First-principles data

hexagonal WSSe [P-6m2], at 3 GPa; r²SCAN+rVV10+SOC; volume: 18.3 Å³ per atom
hexagonal Zr₂SrBaS₆ [P-6m2]; PBE+rVV10L; volume: 24.7 Å³ per atom
orthorhombic Sn₄Cu [Ccce], -3% uniaxial strain along [010]; DFT (PBEsol); volume: 23.2 Å³ per atom
trigonal Ta₂HfC₃ [P-3m1]; DFT (PBEsol); volume: 11.3 Å³ per atom